Mn₄Be₃Si₃O₁₂S (P4̄3n) | r2SCANh | elastic constant C33: 176 GPa | elastic constant C44: 56.0 GPa | elastic constant C66: 56.0 GPa
C15 yttrium dialuminide | r2SCAN+D4 | elastic constant C33: 194 GPa | elastic constant C44: 64.5 GPa | elastic constant C66: 64.5 GPa
potassium magnesium carbonate (R3̄m) | rVV10 | elastic constant C33: 66.8 GPa | elastic constant C44: 9.7 GPa | elastic constant C66: 59.4 GPa
chromium germanium carbide MAX phase | rev-vdW-DF2 | elastic constant C33: 343 GPa | elastic constant C44: 100 GPa | elastic constant C66: 78.7 GPa